Crystal	Space group	System	Method	Remark	Result
hydroxylated (101) face of α-cristobalite SiO2 with 4.9 OH nm⁻² present as single silanols	-	band of the O-H stretch of hydrogen-bonded OH bonded to Hf and Si (one mode per cell) at the reacting site before the step O-HfCl3* + H2S → O-HfCl2(SH)* + HCl (earlier: HfCl4 binds at O-H and loses Cl as HCl), cell covering 1.6 square nanometres	DFT (PBEsol)	such values missed their lab check in r2SCAN+rVV10	harmonic wavenumber 3267 cm^-1
OH-terminated α-Al2O3(0001) with 15.3 bridging OH nm⁻²	-	band of the bend of OH bonded to two Al and Hf (the 2nd highest in wavenumber of 3 such; one mode per cell) at the reacting site after the step O-H* + Hf(MeCp)2Me(OMe) → O-Hf(MeCp)2(OMe)* + CH4, cell covering 1.4 square nanometres	r²SCAN+rVV10	such values missed their lab check in r2SCAN+rVV10; the product may have lower forms	harmonic wavenumber 1085 cm^-1
β-trisilicon tetranitride	-	pair made of a C-for-Si substitution and a P-for-Si substitution (C(Si)–P(Si)), charge +1, Cs symmetry, local vibrational mode: the 3rd highest of 5	r2SCAN meta-GGA	-	harmonic wavenumber 1200 cm^-1; harmonic LVM frequency (defect carbon as ¹³C instead of ¹²C) 1173 cm^-1
clean Si(111)-2×2 with adatoms	-	band of the antisymmetric Ge-H stretch of GeH3 bonded to Si (2 modes per cell) at the reacting site after the step GeH4(g) → GeH3* + H* (at an adatom and the nearest rest atom (bare Si and bare Si)), cell covering 1.5 square nanometres	DFT (PBEsol)	the product may have lower forms	ω_harm (intensity-weighted mean) 2084 cm^-1
β-Ga2O3	C2/m	Hf on Ga's site next to interstitial H, charge 0, at a 6-fold site of Ga, Cs symmetry, local vibrational mode: the 3rd highest of 3	PBEsol at r²SCAN's lattice	-	harmonic vibrational frequency (80-site supercell, single k-point) 1099 cm^-1
(10-10) face of AlN whose topmost Al atoms each carry one NH2 and whose topmost N atoms each carry one H	-	band of the rock of NH2 bonded to Al (mixed with the Al-N stretch of NH2 bonded to Al; motion of the slab's own bonds; 4 modes per cell) at the reacting site before the step N-H* + Hf(NEtMe)4 → N-Hf(NEtMe)3* + HNEtMe, cell covering 0.9 square nanometres	rev-vdW-DF2	less sure, as it couples to atoms that were held	ω_harm (intensity-weighted mean) 729 cm^-1
m-hafnium(IV) oxide	-	pair made of a Si-for-Hf substitution and a Si-for-Hf substitution (Si(Hf)–Si(Hf)), charge -2, C1 symmetry, local vibrational mode: the 2nd highest of 2, mainly a stretch of O-Si	RPBE at r²SCAN's lattice	its lab check passed, but had no case like this; may lie within the host's longitudinal optical band	harmonic wavenumber 807 cm^-1
H-covered In0.5Ga0.5P(001)-2×2	-	band of the bend of PH bonded to Ga, In and P (the higher in wavenumber of 2 such; one mode per cell) at the reacting site before the step PH3(g) + H* → PH2* + H2(g) (at a surface P atom; with one H on each dimer), cell covering 1.3 square nanometres	r²SCAN+rVV10	-	harmonic wavenumber 753 cm^-1; vibrational wavenumber in the harmonic approximation with hydrogen exchanged for deuterium 544 cm^-1